Q: What does r²SCAN give for BiO3Sb (space group Pna21, No. 33) (+3% [100] uniaxial strain)?
A: The longest distance from Sb to its first shell of neighbours is 2.019 Å and the mean transverse strain is -0.828 %.